Computed values

According to GGA-PBE, tetragonal Ni2Cu3Al5 (P4/mmm) (remark: without LO-TO splitting) has a highest-frequency Γ mode without LO–TO splitting of 342 cm⁻¹.
At the GGA-PBEsol level, triclinic Al2TaNbN4O2 (P1) shows a lattice parameter a of 5.409 angstrom, a b-axis lattice constant of 5.798 angstrom and a lattice constant c of 5.806 angstrom.